Computed values

Crystal & System & Method & Length of the new O-H bond in the product [Å] \\
\hline
α-quartz SiO$_2$(0001) at a coverage of 9.7 F nm⁻² & etch step (*O)SiF3 + HCl(g) → *OH + SiClF3(g) (HCl breaking the last Si-O back bond; once the site has reacted with 1 HF), simulation box with 1.44 nm² in-plane area & r²SCAN+rVV10 & 0.97 \\